Simulation summary

With HSE12, we obtain for NbRu2Li in No. 225 (on the lattice of NbRu2Zn) a DOS within ~0.2 eV of EF of 0.483 states/eV per atom and an average electron speed at the Fermi level of 6.319 10⁵ m/s.
Calculations on Hf2TaZrS8 in No. 156 with vdW-DF2 yield a calculated energy gap of 0.0 eV.
Calculations on BaZnSb2 in No. 129 with HSE06 hybrid DFT yield a DOS within ~0.2 eV of EF of 0.093 states/eV per atom.
With PBE0, we obtain for LiCd2GaTe4 in No. 121 a calculated Eg (direct) of 2.666 eV.
With MACE-MPA-0 (machine-learned potential), we obtain for CdZnS2 in P3m1 a mean atomic volume of 23 Å^3/atom.
Calculations on Hf4Zr4Mo3WIr4 in No. 215 (+1.5% biaxial strain in the (001) plane) with r2SCAN-L yield a DOS within ~0.4 eV of EF of 0.834 states/eV per atom.
With r2SCAN meta-GGA, we obtain for ZnNbVO6 in No. 8 (+2% uniaxial strain along [100]) (remark: doubtful) an effective mass of electrons of 2.36 m_0.
Calculations on Au7Ni2 in P-31m (-1.5% uniaxial strain along [1-100]) with r2SCAN meta-GGA yield a calculated energy gap of 0.0 eV.
Calculations on MgInAsSe in No. 160 with TASK yield a calculated energy gap of 1.7 eV.
With PET-OMat-S+D3(BJ) (machine-learned potential), we obtain for Mo2SSe3 in P3m1 (+3% biaxial strain in the (0001) plane, other dimensions held) a lowest zone-center optical phonon frequency (negative if imaginary) of 23.14 cm-1.
Calculations on CaNiSi2 in No. 194 with rev-vdW-DF2 yield a DOS within ~0.2 eV of EF of 0.312 states/eV per atom.
Calculations on Zn2Pb2SbPAs2 in P1 with r2SCAN meta-GGA yield a mean atomic volume of 27 Å^3/atom.